Simulation summary

At the a photodiode's simulation (drift-diffusion, with HSE06's gap and AMSET on r²SCAN's bands) level, Bi2MgO4 (space group C2/m) (remark: for evenly absorbed light, since the calculation absorbs none) shows a photodetector bandwidth of 0.71 GHz and a photocurrent density at saturation of 338.9 A/cm².